Simulation summary

1. Sc2ZnO4 (R3m), Ti replacing Sc (TiSc) (4-fold site), 1 in 8: LDA+U cell spin magnetic moment 1 μB, largest single-site spin moment (m_max) 0.875 μB
2. Ba2SnTiO6 (Fm-3m), P replacing O (PO), 4.17% P: DFT-PBEsol cell spin magnetic moment 1 μB, largest single-site spin moment (m_max) 0.309 μB
3. alpha-Ga4GeO8, Mo replacing Ga (MoGa) (4-fold site), 8.33% Mo: r2SCAN+rVV10 cell spin magnetic moment 1.014 μB, largest single-site spin moment (m_max) 0.604 μB
4. FeRh4Co (Pmmm), neutral vacancy on the Rh sublattice (VRh) (next to 4 Co and 8 Rh), 48-atom cell: DFT-r2SCAN (remark: doubtful) cell spin magnetic moment 5.454 μB